Calculated properties

Within HSE, the (100) surface plane of Zr-Pd-Au compound ZrPd6Au2 in C2/m, monoclinic (thickness t = 4.2 Å) is found to have a work function of 5.1 eV.

The (110) surface of VRu2Zn in Fm-3m (8.4 Å film) was studied in r²SCAN, where its work function equals 4.8 eV.

the GeHgRb2Se4 (001) surface in I-42m, tetragonal (thickness t = 17.3 Å) was studied in r²SCAN, where its work function equals 5.3 eV.

Within r2SCAN+SOC, the (100) surface of CaCu9Cd2 in P4/mbm (12.4 Å film) is found to have a work function of 4.4 eV.

the ordered Sn0.4Si0.2Ge0.4 (100) surface in C2/m, monoclinic (thickness t = 9.4 Å) was studied in TM, where its work function equals 4.2 eV.

The (10-11) surface plane of molybdenum nitride (Mo3N2) in R-3m, rhombohedral (thickness t = 4.9 Å) was studied in HSE, where its work function equals 4.5 eV.

The (11-20) surface plane of hafnium gallium carbide (Hf2GaC) in P6_3/mmc, hexagonal (thickness t = 4.9 Å) was studied in GGA-PBEsol, where its work function equals 3.7 eV.

The (010) surface plane of Cu-Ni-Sn compound Cu2Ni3Sn2 in Cm, monoclinic (thickness t = 9.7 Å) was studied in LDA, where its work function equals 4.5 eV.

A thin (0001)-oriented layer of Mg-Sc-Pd compound Mg2Sc3Pd4 (thickness: approx. 9 Å, indexing: ordered cell, substitution: Hf for outermost Sc) was studied in HSEsol, where its work function equals 3.0 eV.

Within BEEF-vdW, the (100) surface plane of Ni-In compound Ni8In in I4/mmm, tetragonal (thickness t = 7.6 Å) is found to have a work function of 4.6 eV.

The (100) surface plane of Mg-Y-In compound Mg2YIn3 in Cmmm, orthorhombic (thickness t = 9.0 Å) was studied in GGA-PBEsol, where its work function equals 3.9 eV.

Within r2SCAN+rVV10+SOC, a two-dimensional crystal of titanium tin tantalum sulfide (TiSnTaS6) in Cm, monoclinic (2-layer) is found to have a work function of 5.7 eV.

Within r²SCAN, the (110) surface plane of Hf-Nb-Fe compound Hf5NbFe4 in P4/mmm, tetragonal (thickness t = 6.6 Å) is found to have a work function of 4.4 eV.

Within r2SCAN+D3(BJ), the (101) surface of CaCu4Zn4 in I4/m (15.1 Å film) is found to have a work function of 4.2 eV.

A neutral vacancy on the Mn sublattice (V_Mn) in a sheet of titanium manganese sulfide (TiMn2S6) (supercell of 27 atoms) was studied in GGA-PBEsol, where its work function equals 5.7 eV.

The (100) surface plane of thallium iron sulfide (TlFeS2) in C2/m, monoclinic (thickness t = 15.1 Å) was studied in r²SCAN (remark: not the ground state; doubtful), where its work function equals 4.0 eV.

The (10-10) surface of Ti3W3Al2 in R32 (6.1 Å film) was studied in r2SCAN+SOC, where its work function equals 4.0 eV.

The (11-20) surface plane of tantalum tungsten molybdenum nitride (TaW2MoN4) in P-6m2, hexagonal (thickness t = 4.3 Å) was studied in HSE, where its work function equals 4.1 eV.

The (100) surface plane of Pd-Cu-Al compound Pd6CuAl2 in Fmmm, orthorhombic (thickness t = 8.0 Å) was studied in BLYP, where its work function equals 4.3 eV.

The (100) surface plane of yttrium osmium silicide (YOs2Si2) in I4/mmm, tetragonal (thickness t = 6.2 Å) was studied in GGA-PBEsol, where its work function equals 4.5 eV.

Within r²SCAN, the (11-20) surface plane of Pd-Au-In-Sn compound Pd3Au2In2Sn in R3m, rhombohedral (thickness t = 11.1 Å) is found to have a work function of 4.5 eV.

A two-dimensional crystal of niobium selenide (Nb2Se) was studied in vdW-DF-cx, where its work function equals 4.0 eV.

Within r2SCAN+D4, the (100) surface plane of Ca-Al compound Ca2Al3 in Fdd2, orthorhombic (thickness t = 5.1 Å) is found to have a work function of 2.7 eV.

The (100) surface of Rh3In in Pmmn (9.0 Å film) was studied in r²SCAN, where its work function equals 4.7 eV.

Within GGA-PBEsol, the (110) surface plane of Pt-Ni-Cu compound Pt4NiCu5 in C2/m, monoclinic (thickness t = 10.9 Å) is found to have a work function of 5.2 eV.

Within r²SCAN, the (001) surface of Pt3AgCu8 in C2/m (6.4 Å film) (remark: doubtful: the cells may differ in a second way, such as a distortion that only some of them made, so their differences needn't come from the stated change) is found to have a work function of 5.0 eV.

Within r2SCAN+rVV10, a neutral vacancy on the Mn sublattice (V_Mn) in a sheet of chromium manganese selenide (CrMnSe4) (supercell of 36 atoms) is found to have a work function of 5.9 eV.

A thin (10-10)-oriented layer of barium yttrium sulfide (Ba2YS3) (thickness: approx. 14 Å, indexing: ordered cell, substitution: Pb for outermost Ba) was studied in BLYP, where its work function equals 3.3 eV.

Within r²SCAN, the (11-20) surface plane of scandium monoxide (ScO) in R-3m, rhombohedral (thickness t = 13.1 Å) is found to have a work function of 2.7 eV.

The (100) surface plane of uranium nickel arsenide (UNi2As2) in P4/nmm, tetragonal (thickness t = 6.2 Å) was studied in r²SCAN (remark: doubtful), where its work function equals 4.3 eV.

A thin (100)-oriented layer of manganese aluminum (MnAl) (thickness: approx. 8 Å, indexing: ordered cell, substitution: Sn for outermost Al) was studied in MS-PBEl, where its work function equals 4.2 eV.

The (10-10) surface plane of Hf-Ni-Al compound HfNiAl in P-62m, hexagonal (thickness t = 5.9 Å) was studied in r²SCAN, where its work function equals 4.0 eV.